{"compound": "BaLa2Ag2Sn2", "space_group": "R-3m", "method": "r2SCAN meta-GGA", "La quadrupolar coupling constant C_Q (absolute value) [MHz]": 6.40, "La NQR frequency ν_NQR (highest line) [MHz]": 1.37, "principal EFG component V_zz at the Ag site [×10²¹ V/m²]": 1.40, "EFG asymmetry parameter η at the Ag site": 0.00, "principal EFG component V_zz at the Sn site [×10²¹ V/m²]": -8.94, "EFG asymmetry parameter η at the Sn site": 0.00}
{"compound": "C22H22MnN8O6S2", "space_group": "P-1", "method": "r2SCAN+rVV10", "S quadrupolar coupling constant C_Q (absolute value) [MHz]": 1.72, "S NQR frequency ν_NQR (highest line) [MHz]": 0.931}
{"compound": "Ta2CrPt9", "space_group": "P4/mmm", "method": "r2SCAN meta-GGA", "Cr quadrupolar coupling constant C_Q (absolute value) [MHz]": 8.93, "Cr NQR frequency ν_NQR (highest line) [MHz]": 4.47}
{"compound": "ordered Sr0.5Ca0.5PbCl4", "space_group": "P2/m", "method": "r2SCAN+rVV10", "Ca quadrupolar coupling constant C_Q (absolute value) [MHz]": 0.895, "Ca NQR frequency ν_NQR (highest line) [MHz]": 0.185, "principal EFG component V_zz at the Pb site [×10²¹ V/m²]": 5.62, "EFG asymmetry parameter η at the Pb site": 0.60}
{"compound": "Sr2Pd3CuSi4", "space_group": "P-4m2", "method": "r2SCAN meta-GGA", "Cu quadrupolar coupling constant C_Q (absolute value) [MHz]": 4.37, "Cu NQR frequency ν_NQR (highest line) [MHz]": 2.19}
{"compound": "C7H16ClNO4", "space_group": "P21", "method": "r2SCAN+rVV10", "Cl quadrupolar coupling constant C_Q (absolute value) [MHz]": 5.84, "Cl NQR frequency ν_NQR (highest line) [MHz]": 3.23}
{"compound": "Sc3Pd2Au3", "space_group": "P-62m", "method": "r2SCAN meta-GGA", "Pd quadrupolar coupling constant C_Q (absolute value) [MHz]": 214, "Pd NQR frequency ν_NQR (highest line) [MHz]": 64.2}
{"compound": "Y8GeAs4S3", "space_group": "R-3m", "method": "r2SCAN meta-GGA", "S quadrupolar coupling constant C_Q (absolute value) [MHz]": 2.25, "S NQR frequency ν_NQR (highest line) [MHz]": 1.13}
{"compound": "CaHgO2", "space_group": "R-3m", "method": "r2SCAN meta-GGA", "O quadrupolar coupling constant C_Q (absolute value) [MHz]": 8.29, "O NQR frequency ν_NQR (highest line) [MHz]": 2.49}
{"compound": "LaBS3", "space_group": "P21/m", "method": "r2SCAN meta-GGA", "B quadrupolar coupling constant C_Q (absolute value) [MHz]": 2.41, "B NQR frequency ν_NQR (highest line) [MHz]": 1.20}
{"compound": "K2ClF6", "space_group": "C2/m", "method": "r2SCAN meta-GGA", "Cl quadrupolar coupling constant C_Q (absolute value) [MHz]": 104, "Cl NQR frequency ν_NQR (highest line) [MHz]": 52.0}
{"compound": "C21H48N3NaZn", "space_group": "P1", "method": "r2SCAN+rVV10", "Zn quadrupolar coupling constant C_Q (absolute value) [MHz]": 74.7, "Zn NQR frequency ν_NQR (highest line) [MHz]": 21.8}